We ran HSE06 on monoclinic Mg2 O7 Ta2 in C2/m and found that its theoretical energy gap is 5.57 eV.
When trigonal Mg4 Nb1 O9 Ta1 in P3c1 is calculated with DD-r2SCANH, the theoretical energy gap is 6.60 eV.
We ran HSE06 on trigonal F6 Ir1 Na2 in P$\bar{3}$1m and found that its theoretical energy gap is 2.07 eV.
We ran PBE0 on monoclinic Lu1 O6 Sb1 Zn2 in C2/m and found that its theoretical energy gap is 4.24 eV.
We ran HSE06 on Mo2RhCo5 in Amm2 and found that its theoretical energy gap is 0.00 eV.
When trigonal ordered InP$_{0.5}$As$_{0.5}$ in P3m1 is calculated with HSE06, the theoretical energy gap is 0.00 eV.
We ran r2SCAN+D3(BJ) on rhombohedral Pd1 Pt3 Se8 in R$\bar{3}$m (sheared by +5.4% between the [11$\bar{2}$0] and [0001] axes) and found that its theoretical energy gap is 0.00 eV.
When Cu2CdSnS2Se2 in C2 is calculated with PBEsol, the theoretical energy gap is 0.00 eV.